Simulation summary

formula & symmetry & system & theory & remark & result \\
\hline
Al3MoO6 & R32 & - & r²SCAN+U & - & shear modulus 139 GPa; Young modulus 349 GPa \\
Ni3Cu & R-3m & - & r²SCAN & the magnetic order is undecided & maximum local magnetic moment 0.82 Bohr magnetons; net magnetization 0.57 T; modulus of the electron spin polarization P(E$_{F}$) 69 %; min(E$_{non}$-FM) − E$_{FM}$ 0.0 meV per magnetic atom \\
Hf$_{3}$PbB$_{5}$ & P$\bar{6}$m2, #187 & - & r²SCAN & - & magnetic moment per atom 0.0 μB per atom \\
ScHf2N & C2221 & dilute O solute & r²SCAN & - & heat of solution of oxygen on the nitrogen sublattice -6.50 eV; heat of solution of oxygen on the nitrogen sublattice at the solubility limit 0.51 eV; change in supercell volume on replacing one nitrogen atom with oxygen -1.1 Å3 \\